First-principles data

According to PBEsol ΔSCF on r²SCAN+rVV10 geometries, a surface Hf atom (bonded to 7 O; 2.2 Å below the surface's top heavy atom; one of 2 alike) of bare amorphous HfO2 (remark: its lab check passed, but had no case like this; one small patch, and a learned potential made the glass; less sure for a transition metal in a compound) has a ΔE_B(Hf 4f7/2) relative to the substrate line of 0.24 eV.